4H-SiC (P63mc), Be on Si's site, on the hexagonal site of Si, net spin 1 μB at charge -1 and 0 μB at charge -2 | DD-r²SCAN (remark: the carrier changes its orbital on the way; from an extrapolated curve; such barriers missed their lab check, and real ones can be far lower) | classical barrier for hole capture at charge state -2 (configuration-coordinate diagram): 0.37 eV
monoclinic HfO2 (P21/c), Hg on Hf's site, net spin 0 μB at charge +2 and 1 μB at charge +1 | HSE (remark: the host also self-traps holes; such barriers missed their lab check, and real ones can be far lower) | classical barrier for hole capture at charge state +1 (configuration-coordinate diagram): 0.01 eV | Marcus activation energy for hole capture by the defect in charge state +1: 0.01 eV
α-Al2O3 (R-3c), Sb_Al, total magnetic moment 0 μB for q = 0 and 1 μB for q = -1 | r²SCAN (remark: from an extrapolated curve; such barriers missed their lab check, and real ones can be far lower) | classical thermal barrier for electron capture from the 1D configuration-coordinate model, starting charge state 0: 0.08 eV | Marcus barrier for electron capture in charge state 0: 0.06 eV
beta-N4Si3 (P6_3/m), Au_i, total magnetic moment 1 μB for q = -2 and 0 μB for q = -3 | DD-r²SCAN (remark: one charge is never the lowest (negative U); such barriers missed their lab check, and real ones can be far lower) | classical thermal barrier for electron capture from the 1D configuration-coordinate model, starting charge state -2: 0.00 eV | Marcus barrier for electron capture in charge state -2: 0.00 eV
zinc blende GeSi (F-43m), S_Si, chemically ordered alloy, total spin moment of 1 μ_B in the +1 charge state and 0 μ_B in the 0 charge state | HSE (remark: from an extrapolated curve; such barriers missed their lab check, and real ones can be far lower) | classical thermal barrier for electron capture from the 1D configuration-coordinate model, starting charge state +1: 1.01 eV
wurtzite GaN (P63mc), F on N's site, net spin 0 μB at charge +2 and 1 μB at charge +1 | r²SCAN (remark: one charge is never the lowest (negative U); one vibration describes it poorly; from an extrapolated curve; such barriers missed their lab check, and real ones can be far lower) | classical thermal barrier for electron capture from the 1D configuration-coordinate model, starting charge state +2: 0.20 eV | Marcus barrier for electron capture in charge state +2: 0.22 eV | Marcus activation energy for hole capture by the defect in charge state +1: 0.38 eV
quartz (O2Si) (P3_221), Hg_Si, spin magnetic moments of 0 and 1 μB in charge states 0 and -1, respectively, metastable in charge state -1 | DD-r²SCAN (remark: a lower electronic state was found; the carrier changes its orbital on the way; one vibration describes it poorly; from an extrapolated curve; such barriers missed their lab check, and real ones can be far lower) | classical thermal barrier for electron capture from the 1D configuration-coordinate model, starting charge state 0: 0.02 eV
Ge-I, F_i–V_Ge center, total magnetic moment 0 μB for q = +1 and 1 μB for q = 0 | HISS (remark: the carrier changes its orbital on the way; from an extrapolated curve; such barriers missed their lab check, and real ones can be far lower) | classical thermal barrier for electron capture from the 1D configuration-coordinate model, starting charge state +1: 0.63 eV
zircon-type HfO4Si, P_Si, total magnetic moment 0 μB for q = +1 and 1 μB for q = 0 | HISS (remark: one charge is never the lowest (negative U); the carrier changes its orbital on the way; from an extrapolated curve; such barriers missed their lab check, and real ones can be far lower) | classical thermal barrier for electron capture from the 1D configuration-coordinate model, starting charge state +1: 0.57 eV | Marcus barrier for electron capture in charge state +1: 0.55 eV | Marcus activation energy for hole capture by the defect in charge state 0: 1.27 eV
monoclinic O2Zr (P2_1/c), Ru_Zr, total magnetic moment 1 μB for q = -1 and 0 μB for q = -2 | r²SCAN (remark: the host also self-traps holes; from an extrapolated curve; such barriers missed their lab check, and real ones can be far lower) | classical barrier for hole capture at charge state -2 (configuration-coordinate diagram): 1.85 eV
GaInO4Zn (P2/m), Se_O, ordered cations, at the O site with nearest neighbours 1 Ga + 3 In (d_avg = 2.15 Å), spin moment 0 μB in the +4 charge state and 1 μB in the +3 charge state | HISS (remark: it has rearranged away from the named sites; one charge is never the lowest (negative U); an unsure charge correction; such barriers missed their lab check, and real ones can be far lower) | classical barrier for hole capture at charge state +3 (configuration-coordinate diagram): 0.00 eV
diamond cubic Si, C_Si–Au_Si center, total magnetic moment 1 μB for q = 0 and 2 μB for q = -1 | r²SCAN (remark: the spin is unsure; such barriers missed their lab check, and real ones can be far lower) | classical thermal barrier for electron capture from the 1D configuration-coordinate model, starting charge state 0: 0.18 eV | Marcus barrier for electron capture in charge state 0: 0.26 eV
bixbyite In2O3, Be_In, on In bonded to 6 O at 2.19 Å on average, magnetization 1 μB per cell at charge 0 and 0 μB per cell at charge -1 | HISS (remark: the same atoms are lower as another defect; the host also self-traps holes; from an extrapolated curve; such barriers missed their lab check, and real ones can be far lower) | classical barrier for hole capture at charge state -1 (configuration-coordinate diagram): 0.05 eV
beta-Ga2O3 (C2/m), C_i, total magnetic moment 1 μB for q = -1 and 0 μB for q = -2 | DD-r²SCAN (remark: such barriers missed their lab check, and real ones can be far lower) | classical thermal barrier for electron capture from the 1D configuration-coordinate model, starting charge state -1: 0.02 eV | Marcus barrier for electron capture in charge state -1: 0.02 eV
wurtzite AlN (P6_3mc), Ni_Al, total magnetic moment 2 μB for q = -1 and 1 μB for q = -2 | DD-r²SCAN (remark: such barriers missed their lab check, and real ones can be far lower) | classical thermal barrier for electron capture from the 1D configuration-coordinate model, starting charge state -1: 0.06 eV | Marcus barrier for electron capture in charge state -1: 0.05 eV
hexagonal La2O3 (P-3m1), H_i, total magnetic moment 0 μB for q = +1 and 1 μB for q = 0 | HSE (remark: one charge is never the lowest (negative U); from an extrapolated curve; such barriers missed their lab check, and real ones can be far lower) | classical thermal barrier for electron capture from the 1D configuration-coordinate model, starting charge state +1: 0.05 eV | Marcus barrier for electron capture in charge state +1: 0.06 eV
HfZrO4 (Pc), Pt on Hf's site, net spin 1 μB at charge -1 and 0 μB at charge -2, in a metastable form at charge -2 | r²SCAN (remark: such barriers missed their lab check, and real ones can be far lower) | classical thermal barrier for electron capture from the 1D configuration-coordinate model, starting charge state -1: 0.14 eV | Marcus barrier for electron capture in charge state -1: 0.12 eV
diamond (C), Ga_C, total magnetic moment 1 μB for q = 0 and 0 μB for q = -1 | HISS (remark: from an extrapolated curve; such barriers missed their lab check, and real ones can be far lower) | classical barrier for hole capture at charge state -1 (configuration-coordinate diagram): 1.08 eV